Q: What does HSE06 on r2SCAN geometries give for an O atom (bonded to 4 Zn; 3.29 Å from the defect) at interstitial H (charge +1; as a hydroxyl; nearest metals Zn at 2.6 Å, Zn at 2.6 Å, Zn at 2.7 Å, Zn at 3.1 Å and Ga at 3.4 Å) in a-GaZnO (Ga:Zn = 1:5) (remark: such values missed their lab check; a learned potential made the glass; includes a lasting rearrangement of the glass)?
A: The C_Q (e²qQ/h) of ¹⁷O is 1.19 MHz.